DFT results

- monoclinic Ga3 Pt2 Y2 [C2/m]: SevenNet-l3i5 (machine-learned potential) G_VRH 24.40 GPa, Young's modulus (Voigt–Reuss–Hill average) 67.89 GPa, νH 0.391, vL (polycrystal) 3.793 km s⁻¹, vt (polycrystal) 1.604 km s⁻¹, Debye temperature from elastic constants 200.8 K
- trigonal H6 K2 Ni1 Pd1 [P-3m1]: GGA-PBEsol formation energy -0.26 eV atom⁻¹
- tetragonal Au1 Cd2 In2 Ir1 [P4/mmm]: OFR2 (remark: doubtful: it includes the strain energy of another functional's geometry) formation energy -0.14 eV atom⁻¹
- Cd3ZnS4 [R-3m], at 4 GPa: HSE06 hybrid DFT calculated direct gap Eg,dir 1.147 eV, median optical excitation energy 5.800 eV
- ZrRuFeSn [P42/mmc]: BLYP calculated electronic band gap 0.00 eV
- B-V2O5 [C2/c]: evGW0@r2SCAN calculated electronic band gap 2.73 eV; vs measured: V2O5 (phase not stated): optical gap 2.2 eV (undoped)
- rhombohedral Ag4 Bi1 Cs4 Sb3 Tl4 [R3m]: PET-OMat-S (machine-learned potential) G_VRH 9.07 GPa, Young's modulus (Voigt–Reuss–Hill average) 23.33 GPa, C11 39.53 GPa, C12 18.39 GPa, C13 10.51 GPa, C33 19.67 GPa
- Sr3Al3Si2SbO14 [P321]: HSE06 hybrid DFT (remark: doubtful) hole conductivity effective mass (directional harmonic mean) 5.303 m₀